Compound & System & Functional & Remark & Result \\
\hline
bare Cu(111) substrate & ordered monolayer of the phosphonic acid C4H11O3P (R-PO(OH)2 → RPO3H* + ½ H2, R = butyl), packing density 4.55 molecules/nm², 1 per supercell & rev-vdW-DF2 & not checked against measurements & reaction energy per molecule (from the uncoated surface and the gas, negative if favourable) -1.63 eV; reaction energy per area (from the uncoated surface and the gas, negative if favourable) -7.4 eV/nm²; work function of the uncoated surface 5.07 eV \\
pristine ($\bar{1}$11) facet of monoclinic-phase HfO$_2$ & ordered monolayer of the carboxylic acid C19H38O2 (R-COOH → RCOO* + H*, R = octadecyl, H* on a surface anion), packing density 2.29 molecules/nm², 1 per supercell & r2SCAN+rVV10 on rev-vdW-DF2 geometries & not checked against measurements & reaction energy per molecule (from the uncoated surface and the gas, negative if favourable) -4.24 eV \\
alpha-phase Al$_2$O$_3$ with a clean exposed (0001) plane & ordered monolayer of the phosphonic acid C12H24F3O3P (R-PO(OH)2 → RPO3H* + H*, R = 12,12,12-trifluorododecyl, H* on a surface anion), packing density 2.56 molecules/nm², 1 per supercell & rev-vdW-DF2 & not checked against measurements; protons moved, so the layer isn't quite the equation's product; includes a rearrangement of the surface & reaction energy per molecule (from the uncoated surface and the gas, negative if favourable) -5.18 eV; reaction energy per area (from the uncoated surface and the gas, negative if favourable) -13.2 eV/nm² \\
bare Ru(0001) & ordered monolayer of the amine C6H7N (R-NH2 → RNH2*, R = phenyl), 4.54 molecules per nm², 2 per cell & optB88-vdW on rev-vdW-DF2 geometries & not checked against measurements; not every molecule is bonded to the surface & reaction energy per molecule (from the uncoated surface and the gas, negative if favourable) -1.19 eV \\
anatase-type TiO$_2$ with a clean exposed (101) plane & ordered monolayer of the carboxylic acid C5H10O2 (R-COOH → RCOO* + H*, R = butyl, H* on a surface anion), packing density 2.58 molecules/nm², 1 per supercell & optB88-vdW on rev-vdW-DF2 geometries & not checked against measurements & reaction energy per molecule (from the uncoated surface and the gas, negative if favourable) -1.84 eV \\
bare W(110) substrate & ordered monolayer of the thiol C10H5F17S (R-SH → RS* + ½ H2, R = 1H,1H,2H,2H-perfluorodecyl), packing density 2.36 molecules/nm², 1 per supercell & rev-vdW-DF2 & not checked against measurements & reaction energy per molecule (from the uncoated surface and the gas, negative if favourable) -3.14 eV; reaction energy per area (from the uncoated surface and the gas, negative if favourable) -7.4 eV/nm²; work function of the uncoated surface 5.07 eV \\
bare Mo(110) substrate & ordered monolayer of the phosphonic acid C4H11O3P (R-PO(OH)2 → RPO3H* + ½ H2, R = butyl), packing density 3.58 molecules/nm², 1 per supercell & BEEF-vdW on rev-vdW-DF2 geometries & not checked against measurements & reaction energy per molecule (from the uncoated surface and the gas, negative if favourable) -2.52 eV; work function of the uncoated surface 4.79 eV \\
bare Cu2O(111) & ordered monolayer of the carboxylic acid C19H38O2 (R-COOH → RCOO* + H*, R = octadecyl, H* on a surface anion), 4.84 molecules per nm², 3 per cell & BEEF-vdW on rev-vdW-DF2 geometries & not checked against measurements; a non-stoichiometric surface may be more stable; not every molecule is bonded to the surface; protons moved, so the layer isn't quite the equation's product; includes a rearrangement of the surface & reaction energy per molecule (from the uncoated surface and the gas, negative if favourable) -2.06 eV \\